Simulation summary

a single Ir adatom on Al(110) / r2SCAN+rVV10 (remark: the adatom is metastable, as it's lower once it enters or rearranges the surface) / energy change on exchange with a surface atom -0.756 eV